Formula & System & Theory & Remark & Formation energy per atom relative to the bulk metal [eV] \\
\hline
Pt 2-mer on clean Si(100) reconstructed p(2×2) with buckled dimers & lowest energy found, reactions with the surface allowed & rev-vdW-DF2 & the same calculation in r2SCAN+rVV10 missed its lab check; it reacts with the surface, and a lower structure may well be missing & 0.34 \\